Computed values

PBEsol gives the AgCu$_{4}$(1 1 0) surface [I4/mmm, No. 139] (3.8 Å film) a work function φ of 4.79 eV.
PBEsol predicts that the Al$_{5}$Co$_{2}$Ni$_{2}$Ru(1 1 0) surface [P4mm, No. 99] (6.2 Å film) has a work function φ of 4.89 eV.
r2SCAN+SOC gives the (110) surface of Ag2CuIn4 [C2/m] (12.2 Å film) a work function φ of 4.11 eV.
HSE12 predicts that the HgPb$_{2}$Sr$_{4}$(10$\bar{1}$1) surface [R$\bar{3}$m, No. 166] (9.6 Å film) has a work function φ of 2.83 eV.
r²SCAN predicts that the hexagonal PdTe(10$\bar{1}$0) surface (3.6 Å film) has a work function φ of 4.83 eV.
HSE06 gives a (110) film of GaInLaY (about 8 Å thick, with Pb for the outermost In) a work function φ of 3.73 eV.
r²SCAN predicts that a (010) film of CaTe$_{3}$Y$_{2}$ (about 9 Å thick, with Mg for the outermost Ca) has a work function φ of 2.86 eV.
r²SCAN gives Y incorporated on the Zr sublattice in a sheet of Se$_{4}$SnZr (1 in 4) a work function φ of 6.49 eV.
r2SCAN+D3(BJ) predicts that the Rh$_{2}$SnY(10$\bar{1}$0) surface [P6$_{3}$/mmc, No. 194] (7.7 Å film) has a work function φ of 3.74 eV.
PBEsol gives a (001) film of RhSb (about 10 Å thick, with Bi for the outermost Sb) a work function φ of 4.27 eV.
r2SCAN+SOC gives the Cu$_{2}$La(1 0 0) surface [I4$_{1}$/amd, No. 141] (11.9 Å film) a work function φ of 3.16 eV.
AM05 predicts that a (010) film of Al$_{2}$Ge$_{2}$Sr$_{3}$ (about 7 Å thick, with In for the outermost Al) has a work function φ of 2.25 eV.
vdW-DF-C09 predicts that the (010) surface of Ta2W4Mo [Cm] (11.2 Å film) has a work function φ of 4.48 eV.
PBEsol gives the Mg$_{2}$PtSn(11$\bar{2}$0) surface [P6$_{3}$/mmc, No. 194] (11.5 Å film) a work function φ of 4.13 eV.
HSE06 predicts that the CaCoP$_{2}$Rh(1 0 0) surface [I$\bar{4}$m2, No. 119] (7.8 Å film) (remark: doubtful) has a work function φ of 4.16 eV.
r2SCAN+SOC gives the (100) surface of TiTa8 [I4/mmm] (19.6 Å film) a work function φ of 3.81 eV.